| compound | symmetry | theory | remark | ΔE<sub>mix</sub> vs. Immm ZrHf<sub>2</sub>N<sub>3</sub> and Immm ZrHf<sub>2</sub>C<sub>3</sub> [meV atom⁻¹] |
|---|---|---|---|---|
| ZrHf2CN2 | C2 | DFT-PBEsol | doubtful: it includes the strain energy of another functional's geometry | -50.45 |